| crystal | system | method | result |
|---|---|---|---|
| gaseous ReF4⁺ | triplet, cation of: rhenium tetrafluoride | ωB97X-D3(BJ) | rhenium–fluorine distance (centre to ligand) 1.795 Å; smallest F–Re–F valence angle 109 degrees; maximum F-Re-F angle 110 degrees |
| pre-reaction complex for the gas-phase abstraction reaction ReF6 + H → ReF5 + HF | triplet | ωB97X-D3(BJ) | rhenium–fluorine distance for the bond that the reaction cleaves 1.82 Å; Mayer bond order (MBO) of the Re–F bond cleaved during the reaction 1.07; d(H–F) for the bond formed by the reaction 3.86 Å; H-F MBO (bond formed on reaction) 0.00 |